Simulation summary

sodium manganese fluoride (NaMnF3) (Fddd) by r2SCAN+U => net spin moment 1.0 μ_B/atom
Li6CuO10 (Cm) by DFT-PBE => net spin moment 0.1 μ_B/atom
cesium silver vanadium sulfide (Cs2Ag2VS4) (Ibam) by r2SCAN+rVV10 (remark: the magnetic order is undecided) => net spin moment 0.1 μ_B/atom
MgSiN2 (R-3m) by DFT-HSE06 => net spin moment 0.0 μ_B/atom
lithium copper germanide (LiCuGe) (P4/nmm) by DFT-r2SCAN => net spin moment 0.0 μ_B/atom
D03 GaFe3 by DFT-PBE => net spin moment 1.5 μ_B/atom
potassium sodium rhodium arsenide (KNaRh4As4) (P4/mmm) by DFT-r2SCAN => net spin moment 0.0 μ_B/atom
lutetium aluminum oxide (LuAlO3) (R-3) by DFT-PBEsol => net spin moment 0.0 μ_B/atom